| compound | space group | method | DOS within ~0.2 eV of EF [states/eV per atom] | average Fermi velocity [10⁵ m/s] |
|---|---|---|---|---|
| Cu2SeTe | P-6m2, no. 187 | GGA-PBEsol | 0.511 | 6.954 |